Simulation summary

* triclinic H2AlCl5 [No. 1]: GAM (remark: doubtful: it includes the strain energy of another functional's geometry) formation enthalpy -0.90 eV/atom
* HgInAsSe [R3m]: LDA (remark: doubtful: it includes the strain energy of another functional's geometry) formation enthalpy -0.22 eV/atom
* rhombohedral Al6GaP4As3 [No. 160]: GGA-PBEsol formation enthalpy -0.49 eV/atom
* tetragonal Rh3Ni3Ru2Al8 [No. 123], P4/mmm order with 67% unlike pairs: HSE (remark: doubtful: it includes the strain energy of another functional's geometry) formation enthalpy -1.01 eV/atom
* tetragonal Rh8Fe [No. 139]: r²SCAN (remark: doubtful: it includes the strain energy of another functional's geometry) formation enthalpy -0.01 eV/atom
* monoclinic CrZn6Ga6 [No. 12]: GGA-PBEsol (remark: doubtful: it includes the strain energy of another functional's geometry) formation enthalpy 0.05 eV/atom
* trigonal Pb2CdBeTe4 [No. 156]: PET-OMat-S (machine-learned potential) formation enthalpy -0.24 eV/atom
* orthorhombic Na2CuBr4 [No. 65]: r²SCAN formation enthalpy -1.27 eV/atom